DFT results

| crystal | space group | system | measured | method | remark | result |
|---|---|---|---|---|---|---|
| monoclinic InGaNAs | Cm | point defect P_N (next to 1 Ga and 3 In), 1 in 8 | - | HSEsol | - | DOS near E_F (about ±0.4 eV) 0.083 states/eV per atom |
| trigonal Ti3InS6 | P-3m1 | point defect P_S (site 1 of 3), 1 in 18 | - | r²SCAN+rVV10 | - | DOS near E_F (about ±0.4 eV) 0.319 states/eV per atom |
| rhombohedral LaGaO3 | R-3c | - | LaGaO3 (orthorhombic perovskite, Pnma): band gap = 4.4 eV | HSE | - | calculated maximum bandgap in the neighbourhood of the Fermi energy 5.498 eV; calculated HOMO-LUMO energy gap ΔE_HL 5.498 eV |
| cubic Ti3ZnN | Pm-3m | neutral point defect Ti_Zn, 35-atom cell, from the pure elements | - | HSE | doubtful: it includes the strain energy of another functional's geometry | formation enthalpy 0.5 eV |
| monoclinic In2GaP2As | Cm | - | - | RS-DDH | - | calculated maximum bandgap in the neighbourhood of the Fermi energy 1.067 eV; calculated HOMO-LUMO energy gap ΔE_HL 1.067 eV |
| monoclinic Mg2LaCo9 | C2/m | neutral point defect La_Mg, 36-atom cell, from the pure elements | - | PET-OMat-S (machine-learned potential) | - | formation enthalpy 0.1 eV |
| tetragonal Hf5Se4 | I4/m | neutral point defect v_Se, 27-atom cell | - | GGA-PBEsol | - | DOS near E_F (about ±0.4 eV) 0.569 states/eV per atom |
| monoclinic Li4Sn2SO5 | Cm | - | - | DFT-LDA | doubtful: it includes the strain energy of another functional's geometry | enthalpy of mixing ΔH_mix from the Cmc21 end members Li2SnO3 and Li2SnS3 38.27 meV atom⁻¹ |